r2SCAN+U predicts that FeV3O8 (010) (space group #8) (terminated by FeV3O8 over FeV3O8) has an outward shift δz of outer Fe atoms with respect to mid-slab of -0.06 Å.

r2SCAN meta-GGA predicts that a dilute Te dopant in Hf2PdSb3 (space group #115) (remark: it replaces Pd) has an enthalpy of solution at saturation of -0.07 eV and a solute relaxation volume of 10.7 Å³ per solute atom.

r2SCAN with HSE06 band edges predicts that N on the O site (N(O)) in UO2Cl2 (space group #62) (on the 4c site with fractional coordinates (0.33, 0.25, 0.29)) (remark: further charges may be stable) has a ZPL (e⁻ capture at q = 0) of 2.37 eV, a lattice reorganization energy λ (e⁻ capture, initial q = 0) of 0.43 eV, a mean energy of the phonons coupled to electron capture by a center of charge 0 of 45 meV, a lower bound on the Huang–Rhys factor S for electron capture in charge state 0 of 9.6, a classical electron capture barrier ΔE_b (initial charge 0) of 2.20 eV and a luminescence peak if a centre of charge 0 captures an electron radiatively of 1.94 eV.

HSE06 hybrid DFT predicts that the vacancy-H pair (V(Hf)–H(i)) in HfZrO4 (space group #7) (ordered alloy) (remark: v_Hf–H_i(-5) may not be converged; v_Hf can rearrange into a lower defect) has a complex binding energy (Fermi energy at the conduction band edge, positive = bound) of 0.18 eV.

r2SCAN meta-GGA predicts that a self-trapped electron polaron in SrZnPF (space group #129) (remark: no self-trapped carrier was found) has an energy gain of the trapped state over the delocalized state of 0.00 eV.

HSE06 hybrid DFT predicts that Ho on Cu's site in CuAlTeS (space group Cc) (remark: further charges may be stable; 4f levels left out) has a (2+/+) defect level above the top of the valence band of 1.15 eV, a (2+/+) defect level below the bottom of the conduction band of 1.33 eV, a (+/0) defect level above the top of the valence band of 1.33 eV, a (+/0) defect level below the bottom of the conduction band of 1.15 eV, a (0/2-) defect level above the top of the valence band of 2.32 eV and a (0/2-) defect level below the bottom of the conduction band of 0.16 eV.

r2SCAN with HSE06 band edges gives the O vacancy (V(O)) in perovskite LaTmO3 (on the 4c site with fractional coordinates (0.45, 0.25, 0.62)) (remark: further charges may be stable; 4f levels left out) a (-/2-) defect level above the top of the valence band of 5.56 eV and a (-/2-) defect level below the bottom of the conduction band of 0.89 eV.

HSE06 hybrid DFT predicts that As on the N site (As(N)) in wurtzite AlN has a ZPL (e⁻ capture at q = +1) of 4.34 eV, a lattice reorganization energy λ (e⁻ capture, initial q = +1) of 0.75 eV, a mean energy of the phonons coupled to electron capture by a center of charge +1 of 77 meV, a lower bound on the Huang–Rhys factor S for electron capture in charge state +1 of 9.8, a classical electron capture barrier ΔE_b (initial charge +1) of 4.27 eV and a luminescence peak if a centre of charge +1 captures an electron radiatively of 3.59 eV.

HSE06 hybrid DFT predicts that the Ta-Zn pair (Ta(Sn)–Zn(Sn)) in tetragonal rutile SnO2 (remark: the host may rearrange around Zn_Sn(+2)) has a complex binding energy (Fermi energy at the valence band edge, positive = bound) of -0.01 eV.

r2SCAN with HSE06 band edges gives interstitial H in Dy2O3 (space group P-3m1) (in the growth that favours it most) a charge-state +1 formation energy (E_F at the VB maximum) of -1.31 eV and a charge-state -1 formation energy (E_F at the VB maximum) of 5.39 eV.

r2SCAN meta-GGA gives Ge2ON2 (100) (space group #36) (terminated by half a layer of O over Ge, from the bulk band edges) an ionization energy of 9.93 eV.

r2SCAN+U gives MnGeO3 (110) (space group #15) (terminated by O over Mn) a direction-averaged surface stress (tensile positive) of 1.6 N/m.

r2SCAN meta-GGA gives Mn4Al13Si4 (110) (space group #216) (terminated by MnAl4 over Si) a WF of 4.20 eV.

r2SCAN with HSE06 band edges predicts that a native N interstitial (N(i)) in β-Si3N4 (optimal growth conditions for forming the defect) has a defect formation energy with E_F halfway between the VBM and CBM of 5.55 eV.

r2SCAN with HSE06 band edges predicts that vanadium on the Mg site in MgZn3S4 (space group #121) has a free-to-bound emission linewidth at 300 K (hole capture in charge state 0) of 0.42 eV.

r2SCAN+U gives calcite-type CrBO3 (01-12) (terminated by half a layer of BO over O) an occupied surface-state energy relative to the VBM of 0.61 eV, an onset of empty surface states below the bulk CB edge of 0.65 eV and a direction-averaged surface stress (tensile positive) of 1.3 N/m.